## tetragonal CoTbC (P42/mmc, No. 131), yttrium substituting for terbium, doped with 25% yttrium
HSE06 results
DOS within ~0.4 eV of E_F: 0.284 states/eV per atom
spin polarization P close to the Fermi level: -30.11 %
net spin magnetic moment per cell: 25.71 μ_B
maximum spin magnetic moment on a single atom: 5.963 μ_B

## Mn2CoZn (F-43m)
MACE-MPA-0 (machine-learned potential) results
remark: without LO-TO splitting
ω_max(Γ): 234 cm⁻¹

## monoclinic ordered HfS1.5Se0.5 (Pm, No. 6), 2D slab, 1 layer thick
HISS+SOC results
EA: 4.93 eV

## tetragonal SnGa3Ag12 (P4/mmm, No. 123), neutral silver vacancy defect (site 2 of 5), 32-atom supercell
PBEsol results
remark: doubtful
DOS within ~0.4 eV of E_F: 0.359 states/eV per atom

## tetragonal platinum(II) sulfide (P42/m, No. 84), silicon substituting for sulfur, doped with 6.25% silicon
PBEsol results
theoretical HOMO-LUMO gap: 0.057 eV

## trigonal V2Ta4C3 (P3m1, No. 156), neutral tantalum vacancy defect (site 2 of 4), 36-atom supercell
PBEsol results
DOS within ~0.4 eV of E_F: 0.563 states/eV per atom

## Ca2Al3Si4 (P21), neutral Al-on-Ca antisite (18-fold site), 36-atom cell
r2SCAN results
mean outward NN displacement Δr around the defect: -0.050 Å
largest host-atom relaxation distance: 0.481 Å

## orthorhombic Ni4Pt4FeMn2 (Immm, No. 71)
SevenNet-0 (machine-learned potential) results
remark: doubtful: it relaxed to a cell whose proportions differ from the given one's by over 8%
K_0: 163 GPa